DFT results

The titanium self-interstitial (Tiᵢ) in In₂TiO₅ (Pnma, orthorhombic) was studied in r²SCAN with HSE06 band edges (remark: further charges may be stable), where its (4+/3+) transition level below the conduction band equals 0.69 eV.
The 193Ir Mössbauer spectrum of HfNiIrAl (F-43m, cubic) was studied in DFT (r2SCAN), where its Mössbauer quadrupole splitting of iridium equals 0.18 mm/s, its electric field gradient (EFG) V_zz at iridium nuclei equals 1.14 ×10²¹ V/m² and its Ir quadrupolar asymmetry parameter η_Q equals 0.00.
Within r²SCAN with HSE06 band edges, potassium at an interstitial site (Kᵢ) in ZnInGaO₄ (R3m, rhombohedral) (in the growth that favours it most) is found to have a defect formation energy of the +1 charge state for E_F at the valence band edge of 1.37 eV and a defect formation energy of the 0 charge state for E_F at the valence band edge of 4.35 eV.
C26H10F2N4S2 (P-1) was studied in r²SCAN+rVV10 shifted to the HSE06 gap, where its index of refraction at 589 nm equals 1.41.
Within r²SCAN+rVV10 with HSE06 band edges, the MgS (100) (Fm-3m)/Ge₄As₂Te₇ (0001) (R-3m) heterointerface is found to have a valence-band edge of MgS above that of Ge₄As₂Te₇ of -1.43 eV and a conduction-band edge of MgS above that of Ge₄As₂Te₇ of 2.29 eV.
Within r²SCAN + SOC, ScZrCo₂ (P4/mmm, tetragonal) is found to have a Sc orbital moment for magnetization along the c axis of -0.010 Bohr magnetons, a Zr orbital moment for magnetization along the c axis of -0.011 Bohr magnetons, an orbital moment μ_L of Sc for spins parallel to the a axis of -0.010 Bohr magnetons and an orbital moment μ_L of Zr for spins parallel to the a axis of -0.013 Bohr magnetons.
The 197Au Mössbauer spectrum of Ca₆AuN₃Br₂ (P-3m1, trigonal) was studied in DFT (r2SCAN), where its Mössbauer quadrupole splitting of gold equals 1.47 mm/s, its electric field gradient (EFG) V_zz at gold nuclei equals 13.8 ×10²¹ V/m² and its Au quadrupolar asymmetry parameter η_Q equals 0.00.
Within r²SCAN shifted to the HSE06 gap + SOC, Zr₂At₃Cl₃ (Amm2, orthorhombic) is found to have an index of refraction at 589 nm of 1.79.
Within DFT (r2SCAN), Mn4Rh4Pt5 (I4/m) is found to have a Rh quadrupolar asymmetry parameter η_Q of 0.34.
SrCa₂RhO₅ (Immm, orthorhombic) was studied in hybrid DFT (HSE06), where its computed direct gap E_g^dir equals 1.63 eV.
Within r²SCAN with HSE06 band edges, W on Ta's site in Ba2LaTaO6 (P21/c) (remark: further charges may be stable) is found to have a ZPL (h⁺ capture at q = 0) of 4.01 eV, a lattice relaxation energy for hole capture by the 0 charge state of 0.95 eV, an average phonon energy for hole capture in charge state 0 of 82 meV, a vertical emission energy for radiative hole capture by the 0 state of 3.06 eV and an emission linewidth at 300 K for hole capture by the 0 charge state of 0.68 eV.
Within r²SCAN + SOC, Zr₅Fe₄Pd (P4/mmm, tetragonal) is found to have a magnetocrystalline anisotropy energy per unit volume of 0.30 MJ/m³ and a MCA energy of 0.081 meV per magnetic atom.
Within DFT (r2SCAN), the 197Au Mössbauer spectrum of Ti₂AuGa₂ (P4/mbm, tetragonal) is found to have a Mössbauer quadrupole splitting of gold of -0.18 mm/s, an electric field gradient (EFG) V_zz at gold nuclei of -1.67 ×10²¹ V/m² and an Au quadrupolar asymmetry parameter η_Q of 0.00.
When CoO (MgO type, Fm-3m) is measured, the Curie-Weiss temperature is -330 K. wurtzite CoO (P6₃mc, hexagonal) was studied in DFT (r2SCAN), where its Θ_CW equals -352 K.
Sn3W(PO4)6 (R3) (at 300 K) was studied in DFT (r2SCAN), where its frequency at 90% cumulative lattice thermal conductivity for 100 nm grains equals 226 cm⁻¹.
SrRhF₆ (P-1, triclinic) was studied in hybrid DFT (HSE06), where its computed electronic band gap equals 2.3 eV.
Within r²SCAN+U, NaMoO2 (P2/c) is found to have a magnitude of e²qQ/h at the Mo site of 0.764 MHz, a highest nuclear quadrupole resonance frequency of molybdenum of 0.211 MHz, an electric field gradient (EFG) V_zz at oxygen nuclei of -1.50 ×10²¹ V/m², an O quadrupolar asymmetry parameter η_Q of 0.24, a magnitude of e²qQ/h at the O site of 0.928 MHz and a highest nuclear quadrupole resonance frequency of oxygen of 0.275 MHz.
Within DFT (r2SCAN), Ni6Au2NS (R-3m) is found to have an electric field gradient (EFG) V_zz at gold nuclei of 3.11 ×10²¹ V/m² and an Au quadrupolar asymmetry parameter η_Q of 0.00.
MnNi2Cu (P4/mmm) was studied in r²SCAN + SOC, where its Mn orbital moment for magnetization along the c axis equals 0.011 Bohr magnetons and its orbital moment μ_L of Mn for spins parallel to the a axis equals 0.014 Bohr magnetons.
Within DFT (r2SCAN), Ca₂IrIn₈ (P4/mmm, tetragonal) is found to have an electric field gradient (EFG) V_zz at iridium nuclei of 1.39 ×10²¹ V/m² and an Ir quadrupolar asymmetry parameter η_Q of 0.00.
NbN on 3C-SiC(110) was studied in DFT (r2SCAN), where its specific interface energy γ_i equals 1.21 J/m^2.
Within HSE06 + SOC, free carriers (electrons) in Bi₂Ge₃Te₆ (R-3m, rhombohedral) is found to have a (S²σ/τ)_max at T = 600 K of 39 ×10¹⁰ W/(m K² s).
P-type transport in KCuThS₃ (Cmcm, orthorhombic) was studied in HSE06 + SOC, where its Seebeck coefficient S at T = 300 K and doping concentration 1e+18 cm⁻³ equals 666 uV/K, its Seebeck coefficient S at T = 300 K and doping concentration 1e+19 cm⁻³ equals 468 uV/K, its Seebeck coefficient S at T = 300 K and doping concentration 1e+20 cm⁻³ equals 278 uV/K and its Seebeck coefficient S at T = 300 K and doping concentration 1e+21 cm⁻³ equals 126 uV/K.
SrAg₃Au (I4mm, tetragonal) was studied in DFT (r2SCAN), where its electric field gradient (EFG) V_zz at gold nuclei equals -27.6 ×10²¹ V/m² and its Au quadrupolar asymmetry parameter η_Q equals 0.00.